| Crystal | Symmetry | Case | Theory | Remark | Formation energy [eV per atom] | measured |
|---|---|---|---|---|---|---|
| Na6SbAsO8 | No. 195 | - | LDA | doubtful: it includes the strain energy of another functional's geometry | -1.8 | - |
| Mn3FeSi4 | R3 | - | revPBE | doubtful: it includes the strain energy of another functional's geometry | -0.4 | - |
| TiNiSi | F-43m | - | PBE | - | -0.8 | - |
| ordered CdS0.5Se0.5 | No. 115 | - | AM05 | - | -0.6 | - |
| Li2HSeCl | No. 74 | - | PBEsol | - | -1.1 | - |
| Ag3SI | R3 | - | rSCAN | doubtful: it includes the strain energy of another functional's geometry | -0.2 | - |
| Nb4IrCu3 | No. 123 | - | MACE-MPA-0 (machine-learned potential) | - | -0.1 | - |
| AuCu2In3 | No. 164 | - | PBE | - | 0.0 | - |
| ordered In0.75Al0.25P | No. 160 | - | MACE-MPA-0 (machine-learned potential) | - | -0.3 | - |
| Nb3Se2S4 | - | sheet | PBEsol | doubtful: it includes the strain energy of another functional's geometry | -1.0 | - |
| Co2AlSi2 | No. 164 | - | PBEsol | - | -0.6 | - |
| LiBiO3 | R-3c | - | revPBE | - | -1.0 | - |
| Zn4Te3Se | P-43m | - | r2SCAN | - | -0.6 | - |
| ordered Ge0.5Sn0.5O | No. 99 | - | LDA | - | -1.4 | - |
| Sn4SSe5Te2 | P3m1 | - | PBE | doubtful: it includes the strain energy of another functional's geometry | -0.2 | - |
| Ta2O5 | No. 55 | - | LDA | - | -3.1 | Ta2O5 (phase not stated): formation enthalpy = -2050 kJ/mol (293 K) |
| LaNi9Ge4 | I4/mcm | - | PBE | - | -0.4 | - |
| SnPb4SeTe4 | No. 160 | - | LDA | - | -0.4 | - |
| W3VS7Se | No. 156 | - | optB88-vdW | doubtful: it includes the strain energy of another functional's geometry | -1.0 | - |
| YCo4B4 | No. 137 | - | PBE | - | -0.5 | - |
| MnFe | No. 123 | - | r2SCAN+rVV10 | doubtful | 0.6 | - |
| LiGaCl4 | C2/m | - | MACE-MPA-0+D3(BJ) (machine-learned potential) | - | -1.5 | - |
| SrNbAsO6 | P312 | - | MACE-MPA-0 (machine-learned potential) | - | -2.4 | - |
| Zr3NbTi4Si8 | No. 25 | - | PBE | - | -0.5 | - |
| WVO4 | P21/c | spins ferromagnetic | PBE | - | -2.1 | - |
| TaTiSiGe | No. 6 | - | PET-OMat-S (machine-learned potential) | - | -0.5 | - |
| TiGeO4 | No. 113 | - | PBEsol | doubtful: it includes the strain energy of another functional's geometry | -2.4 | - |
| NiPtGeSi | No. 31 | - | AM05 | doubtful: it includes the strain energy of another functional's geometry | -0.6 | - |
| Pb2HfSnO6 | Pmm2 | - | PBEsol | - | -2.1 | - |
| Sr2ZrRuO6 | No. 127 | - | MACE-MPA-0 (machine-learned potential) | - | -2.7 | - |
| ferroelectric orthorhombic HfO2 | - | - | LDA | doubtful: it includes the strain energy of another functional's geometry | -3.9 | HfO2 (phase not stated): formation enthalpy = -273.6 kcal/mol (298.15 K, combustion calorimetry) |
| ordered MgTi0.5Hf0.5O3 | No. 146 | - | RPBE | doubtful: it includes the strain energy of another functional's geometry | -2.8 | - |